Simulation summary

- Fr₂NaInBr₆ (#225): r²SCAN + spin-orbit coupling spin-orbit split-off energy 0.30 eV
- Cs₂ThBr₆ (#225): r²SCAN + spin-orbit coupling spin-orbit split-off energy 0.26 eV